Calculated properties

Ti<sub>3</sub>GaN (space group P4/mbm) was studied in DFT (r2SCAN), where its number of 3d electrons per titanium atom in filled states equals 2.8, its barycentre of the filled part of the Ti 3d band referenced to the Fermi energy equals -2.12 eV, its number of 4s electrons per gallium atom in filled states equals 1.2, its barycentre of the filled part of the Ga 4s band referenced to the Fermi energy equals -7.26 eV, its number of 4p electrons per gallium atom in filled states equals 2.7 and its barycentre of the filled part of the Ga 4p band referenced to the Fermi energy equals -2.65 eV.
Ir<sub>5</sub>Sn<sub>7</sub> (space group I4mm) was studied in DFT (r2SCAN), where its number of 5d electrons per iridium atom in filled states equals 8.2, its barycentre of the filled part of the Ir 5d band referenced to the Fermi energy equals -2.90 eV, its number of 5s electrons per tin atom in filled states equals 1.4, its barycentre of the filled part of the Sn 5s band referenced to the Fermi energy equals -7.91 eV, its number of 5p electrons per tin atom in filled states equals 2.5 and its barycentre of the filled part of the Sn 5p band referenced to the Fermi energy equals -3.95 eV.
Within DFT (r2SCAN), La<sub>6</sub>ZnSn<sub>2</sub> (space group P-62m) is found to have a number of 5s electrons per tin atom in filled states of 1.3, a barycentre of the filled part of the Sn 5s band referenced to the Fermi energy of -7.07 eV, a number of 5p electrons per tin atom in filled states of 3.0 and a barycentre of the filled part of the Sn 5p band referenced to the Fermi energy of -1.75 eV.
Within DFT (r2SCAN), Li<sub>2</sub>HgGeF<sub>8</sub> (space group C2/m) is found to have a number of 5d electrons per mercury atom in filled states of 9.8, a DOS-weighted average of E − E<sub>VBM</sub> over occupied Hg 5d states of -3.91 eV, a number of 4s electrons per germanium atom in filled states of 0.5, a DOS-weighted average of E − E<sub>VBM</sub> over occupied Ge 4s states of -7.84 eV, a number of 4p electrons per germanium atom in filled states of 0.7 and a DOS-weighted average of E − E<sub>VBM</sub> over occupied Ge 4p states of -5.09 eV.
Within DFT (r2SCAN), La2MnPd3Sn4 (space group P-4m2) is found to have a number of 5d electrons per lanthanum atom in filled states of 2.1, a barycentre of the filled part of the La 5d band referenced to the Fermi energy of -2.14 eV, a number of 4f electrons per lanthanum atom in filled states of 0.2, a barycentre of the filled part of the La 4f band referenced to the Fermi energy of -1.53 eV, a number of 3d electrons per manganese atom in filled states of 5.4 and a barycentre of the filled part of the Mn 3d band referenced to the Fermi energy of -3.37 eV.
LaPdCuSb2 (space group P4/nmm) was studied in DFT (r2SCAN), where its number of 3d electrons per copper atom in filled states equals 9.7, its barycentre of the filled part of the Cu 3d band referenced to the Fermi energy equals -3.68 eV, its number of 5s electrons per antimony atom in filled states equals 1.6, its barycentre of the filled part of the Sb 5s band referenced to the Fermi energy equals -9.86 eV, its number of 5p electrons per antimony atom in filled states equals 3.6 and its barycentre of the filled part of the Sb 5p band referenced to the Fermi energy equals -3.54 eV.
Within DFT (r2SCAN), LiAgMgCl<sub>4</sub> (space group Imma) is found to have a number of 4d electrons per silver atom in filled states of 9.9, a DOS-weighted average of E − E<sub>VBM</sub> over occupied Ag 4d states of -1.37 eV, a number of 3p electrons per chlorine atom in filled states of 5.7 and a DOS-weighted average of E − E<sub>VBM</sub> over occupied Cl 3p states of -2.52 eV.
Fe<sub>5</sub>Pt (space group Cmmm) was studied in DFT (r2SCAN), where its number of 3d electrons per iron atom in filled states equals 6.7, its barycentre of the filled part of the Fe 3d band referenced to the Fermi energy equals -2.78 eV, its number of 5d electrons per platinum atom in filled states equals 9.0 and its barycentre of the filled part of the Pt 5d band referenced to the Fermi energy equals -4.48 eV.
Within DFT (r2SCAN), EuGaGe (space group P6<sub>3</sub>/mmc) is found to have a number of 4p electrons per gallium atom in filled states of 2.0, a barycentre of the filled part of the Ga 4p band referenced to the Fermi energy of -3.36 eV, a number of 4s electrons per germanium atom in filled states of 1.2, a barycentre of the filled part of the Ge 4s band referenced to the Fermi energy of -8.97 eV, a number of 4p electrons per germanium atom in filled states of 2.8 and a barycentre of the filled part of the Ge 4p band referenced to the Fermi energy of -2.98 eV.
Within r²SCAN+rVV10, La<sub>7</sub>PtBr<sub>12</sub> (space group R-3) is found to have a number of 4p electrons per bromine atom in filled states of 5.3 and a barycentre of the filled part of the Br 4p band referenced to the Fermi energy of -5.11 eV.
Within DFT (r2SCAN), La<sub>2</sub>Ni<sub>4</sub>RhSi<sub>3</sub> (space group P-4m2) is found to have a number of 5d electrons per lanthanum atom in filled states of 2.3, a barycentre of the filled part of the La 5d band referenced to the Fermi energy of -2.87 eV, a number of 4f electrons per lanthanum atom in filled states of 0.2, a barycentre of the filled part of the La 4f band referenced to the Fermi energy of -1.98 eV, a number of 3d electrons per nickel atom in filled states of 8.8 and a barycentre of the filled part of the Ni 3d band referenced to the Fermi energy of -2.14 eV.
Sr2CaGaO (space group P4/mmm) was studied in r²SCAN+rVV10, where its number of 4s electrons per gallium atom in filled states equals 1.6, its barycentre of the filled part of the Ga 4s band referenced to the Fermi energy equals -5.46 eV, its number of 4p electrons per gallium atom in filled states equals 3.5, its barycentre of the filled part of the Ga 4p band referenced to the Fermi energy equals -0.81 eV, its number of 2p electrons per oxygen atom in filled states equals 5.4 and its barycentre of the filled part of the O 2p band referenced to the Fermi energy equals -4.38 eV.
Pt<sub>4</sub>Ag<sub>3</sub> (space group Cm) was studied in DFT (r2SCAN), where its number of 5d electrons per platinum atom in filled states equals 9.1, its barycentre of the filled part of the Pt 5d band referenced to the Fermi energy equals -2.74 eV, its number of 4d electrons per silver atom in filled states equals 9.8 and its barycentre of the filled part of the Ag 4d band referenced to the Fermi energy equals -4.40 eV.
Within r²SCAN+rVV10, C<sub>7</sub>H<sub>5</sub>IO (space group P2<sub>1</sub>/c) is found to have a number of 2p electrons per carbon atom in filled states of 2.7, a DOS-weighted average of E − E<sub>VBM</sub> over occupied C 2p states of -4.64 eV, a number of 1s electrons per hydrogen atom in filled states of 0.7, a DOS-weighted average of E − E<sub>VBM</sub> over occupied H 1s states of -5.72 eV, a number of 2p electrons per oxygen atom in filled states of 4.6 and a DOS-weighted average of E − E<sub>VBM</sub> over occupied O 2p states of -3.47 eV.
SrCl<sub>6</sub>F<sub>2</sub> (space group P-1) was studied in r²SCAN+rVV10, where its number of 3p electrons per chlorine atom in filled states equals 4.9, its DOS-weighted average of E − E<sub>VBM</sub> over occupied Cl 3p states equals -2.56 eV, its number of 2p electrons per fluorine atom in filled states equals 5.7 and its DOS-weighted average of E − E<sub>VBM</sub> over occupied F 2p states equals -2.40 eV.
Within r²SCAN+rVV10, CaGe<sub>3</sub>Br<sub>8</sub> (space group R-3m) is found to have a number of 4s electrons per germanium atom in filled states of 2.0, a DOS-weighted average of E − E<sub>VBM</sub> over occupied Ge 4s states of -6.10 eV, a number of 4p electrons per germanium atom in filled states of 1.6, a number of 4p electrons per bromine atom in filled states of 5.4 and a DOS-weighted average of E − E<sub>VBM</sub> over occupied Br 4p states of -2.27 eV.
Within DFT (r2SCAN), Sr<sub>2</sub>MgAg<sub>2</sub> (space group C2/m) is found to have a number of 4d electrons per silver atom in filled states of 9.9 and a barycentre of the filled part of the Ag 4d band referenced to the Fermi energy of -5.10 eV.
Within DFT (r2SCAN), CaPbLa<sub>2</sub>O<sub>6</sub> (space group R3) is found to have a number of 6s electrons per lead atom in filled states of 0.9, a DOS-weighted average of E − E<sub>VBM</sub> over occupied Pb 6s states of -6.41 eV, a number of 6p electrons per lead atom in filled states of 0.9, a DOS-weighted average of E − E<sub>VBM</sub> over occupied Pb 6p states of -2.88 eV, a number of 5d electrons per lanthanum atom in filled states of 1.2 and a DOS-weighted average of E − E<sub>VBM</sub> over occupied La 5d states of -1.82 eV.
HfPd<sub>6</sub>Sb (space group P4/mmm) was studied in DFT (r2SCAN), where its number of 5d electrons per hafnium atom in filled states equals 2.7, its barycentre of the filled part of the Hf 5d band referenced to the Fermi energy equals -3.49 eV, its number of 4d electrons per palladium atom in filled states equals 9.3, its barycentre of the filled part of the Pd 4d band referenced to the Fermi energy equals -3.27 eV, its number of 5s electrons per antimony atom in filled states equals 1.6 and its barycentre of the filled part of the Sb 5s band referenced to the Fermi energy equals -10.15 eV.
Rb2SnAs2 (space group Ibam) was studied in r²SCAN+rVV10, where its number of 4p electrons per rubidium atom in filled states equals 6.0, its DOS-weighted average of E − E<sub>VBM</sub> over occupied Rb 4p states equals -11.79 eV, its number of 5s electrons per tin atom in filled states equals 1.3, its DOS-weighted average of E − E<sub>VBM</sub> over occupied Sn 5s states equals -7.57 eV, its number of 5p electrons per tin atom in filled states equals 2.3 and its number of 4s electrons per arsenic atom in filled states equals 1.7.
CuFeBr4 (space group I-4) was studied in r²SCAN+U+rVV10, where its number of 3d electrons per copper atom in filled states equals 9.8, its DOS-weighted average of E − E<sub>VBM</sub> over occupied Cu 3d states equals -0.80 eV, its number of 3d electrons per iron atom in filled states equals 6.0, its DOS-weighted average of E − E<sub>VBM</sub> over occupied Fe 3d states equals -6.14 eV, its number of 4p electrons per bromine atom in filled states equals 5.5 and its DOS-weighted average of E − E<sub>VBM</sub> over occupied Br 4p states equals -2.89 eV.
Ba<sub>2</sub>Bi<sub>2</sub>Si<sub>4</sub>O<sub>13</sub> (space group C2/c) was studied in DFT (r2SCAN), where its number of 5p electrons per barium atom in filled states equals 5.9, its DOS-weighted average of E − E<sub>VBM</sub> over occupied Ba 5p states equals -10.64 eV, its number of 6s electrons per bismuth atom in filled states equals 1.8, its DOS-weighted average of E − E<sub>VBM</sub> over occupied Bi 6s states equals -7.86 eV, its number of 6p electrons per bismuth atom in filled states equals 1.3 and its DOS-weighted average of E − E<sub>VBM</sub> over occupied Bi 6p states equals -3.90 eV.
Within r²SCAN+rVV10, RbKZn<sub>2</sub>As<sub>2</sub> (space group P-3m1) is found to have a number of 4s electrons per arsenic atom in filled states of 1.8, a DOS-weighted average of E − E<sub>VBM</sub> over occupied As 4s states of -10.42 eV, a number of 4p electrons per arsenic atom in filled states of 4.7 and a DOS-weighted average of E − E<sub>VBM</sub> over occupied As 4p states of -2.05 eV.
RhPt<sub>2</sub>Zn<sub>3</sub> (space group P4/mmm) was studied in DFT (r2SCAN), where its number of 4d electrons per rhodium atom in filled states equals 8.8, its barycentre of the filled part of the Rh 4d band referenced to the Fermi energy equals -2.15 eV, its number of 5d electrons per platinum atom in filled states equals 9.3, its barycentre of the filled part of the Pt 5d band referenced to the Fermi energy equals -3.53 eV, its number of 3d electrons per zinc atom in filled states equals 10 and its barycentre of the filled part of the Zn 3d band referenced to the Fermi energy equals -7.28 eV.
Within r²SCAN+rVV10, MgBi (space group C2/m) is found to have a number of 6s electrons per bismuth atom in filled states of 1.9, a barycentre of the filled part of the Bi 6s band referenced to the Fermi energy of -11.08 eV, a number of 6p electrons per bismuth atom in filled states of 4.2 and a barycentre of the filled part of the Bi 6p band referenced to the Fermi energy of -2.65 eV.
PdZrTe2 (space group P21/c) was studied in r²SCAN+rVV10, where its number of 5p electrons per tellurium atom in filled states equals 4.3 and its barycentre of the filled part of the Te 5p band referenced to the Fermi energy equals -2.88 eV.
Within r²SCAN+rVV10, Rb2Na2CdP2 (space group R-3m) is found to have a number of 4p electrons per rubidium atom in filled states of 6.0, a DOS-weighted average of E − E<sub>VBM</sub> over occupied Rb 4p states of -11.61 eV, a number of 4d electrons per cadmium atom in filled states of 9.9, a DOS-weighted average of E − E<sub>VBM</sub> over occupied Cd 4d states of -8.39 eV, a number of 3p electrons per phosphorus atom in filled states of 4.7 and a DOS-weighted average of E − E<sub>VBM</sub> over occupied P 3p states of -0.91 eV.
NiPt<sub>4</sub>Cu<sub>3</sub> (space group I4/mmm) was studied in DFT (r2SCAN), where its number of 3d electrons per nickel atom in filled states equals 8.7, its barycentre of the filled part of the Ni 3d band referenced to the Fermi energy equals -2.18 eV, its number of 5d electrons per platinum atom in filled states equals 9.1, its barycentre of the filled part of the Pt 5d band referenced to the Fermi energy equals -3.21 eV, its number of 3d electrons per copper atom in filled states equals 9.7 and its barycentre of the filled part of the Cu 3d band referenced to the Fermi energy equals -2.42 eV.
Within DFT (r2SCAN), Y<sub>2</sub>RuIr (space group P4/mmm) is found to have a number of 4d electrons per yttrium atom in filled states of 2.1, a barycentre of the filled part of the Y 4d band referenced to the Fermi energy of -2.17 eV, a number of 4d electrons per ruthenium atom in filled states of 7.5, a barycentre of the filled part of the Ru 4d band referenced to the Fermi energy of -1.39 eV, a number of 5d electrons per iridium atom in filled states of 8.1 and a barycentre of the filled part of the Ir 5d band referenced to the Fermi energy of -2.40 eV.
Within DFT (r2SCAN), FeRu<sub>2</sub>Rh<sub>9</sub> (space group P4/mmm) is found to have a number of 3d electrons per iron atom in filled states of 6.4, a barycentre of the filled part of the Fe 3d band referenced to the Fermi energy of -3.69 eV, a number of 4d electrons per ruthenium atom in filled states of 7.1, a barycentre of the filled part of the Ru 4d band referenced to the Fermi energy of -3.06 eV, a number of 4d electrons per rhodium atom in filled states of 8.2 and a barycentre of the filled part of the Rh 4d band referenced to the Fermi energy of -3.18 eV.
Within DFT (r2SCAN), MgNi<sub>4</sub>Cu (space group F-43m) is found to have a number of 3d electrons per nickel atom in filled states of 8.9, a barycentre of the filled part of the Ni 3d band referenced to the Fermi energy of -1.93 eV, a number of 3d electrons per copper atom in filled states of 9.8 and a barycentre of the filled part of the Cu 3d band referenced to the Fermi energy of -2.57 eV.
Within DFT (r2SCAN), Rh<sub>4</sub>Zn<sub>3</sub>As (space group P4/mmm) is found to have a number of 4d electrons per rhodium atom in filled states of 8.6, a barycentre of the filled part of the Rh 4d band referenced to the Fermi energy of -2.72 eV, a number of 3d electrons per zinc atom in filled states of 10, a barycentre of the filled part of the Zn 3d band referenced to the Fermi energy of -7.40 eV, a number of 4s electrons per arsenic atom in filled states of 1.6 and a barycentre of the filled part of the As 4s band referenced to the Fermi energy of -12.88 eV.